Computed values

1. tetragonal LaCu4AsP2 (P4/nmm, #129): r2SCAN states at the Fermi level 0.15 per eV per atom
2. CaY3Mg2 (P4/mmm): r2SCAN states at the Fermi level 1.08 per eV per atom
3. orthorhombic VCo5Ir6 (Immm, #71): r2SCAN states at the Fermi level 0.76 per eV per atom
4. tetragonal PdPtCuAu (P4mm, #99): r2SCAN states at the Fermi level 0.59 per eV per atom
5. orthorhombic NdSb2 (Cmce, #64): r2SCAN+rVV10 states at the Fermi level 0.25 per eV per atom
6. rhombohedral Ba2Pt6GaSi (R-3m, #166): r2SCAN states at the Fermi level 0.52 per eV per atom
7. hexagonal Sr2Pd3Ga (P63/mmc, #194): r2SCAN states at the Fermi level 0.52 per eV per atom
8. tetragonal MoPd14Cu (P4/mmm, #123): r2SCAN states at the Fermi level 0.96 per eV per atom